- (111) surface of iridium with 25% of its fcc hollows occupied by oxygen in a 2×2 superstructure, surface Ir atom (bonded to 9 Ir, and to Br of the adsorbate; 1.2 Å below the adsorbate-free surface's top heavy atom; one of 4 alike) beside reacted SiBr4 (split into Br2Si (on Ir and O) and 2 × Br (on Ir)), coverage 0.98 per nm²: r²SCAN ΔSCF on r²SCAN+rVV10 geometries (remark: its lab check passed, but had no case like this; other products may be lower) core-level Ir 4f7/2 binding energy (from the Fermi level, calibrated to one measured line) 60.32 eV, core-level Ir 4f7/2 binding-energy shift (relative to the substrate's own line) -0.49 eV, initial-state part of the Ir 4f7/2 shift (relative to the substrate's own line) -0.49 eV, final-state (screening) part of the Ir 4f7/2 shift (relative to the substrate's own line) 0.00 eV